First-principles data

Q: What does r²SCAN+rVV10 give for a P6_3/mmc PtSn (10-11)/P4/nbm BaAl2Te4 (100) junction (remark: this method failed a lab check: work of separation)?
A: The W_sep is 0.93 J m-2.

Task: estimate the r²SCAN+rVV10 result for Cu (111) deposited on YAlO3 (100) (remark: this method failed a lab check: a work of adhesion's change between two substrates).
Answer: W_sep 1.18 J m-2, effective work of adhesion min(W_sep, 2γ_metal) 1.18 J m-2 and contact angle θ 111 degrees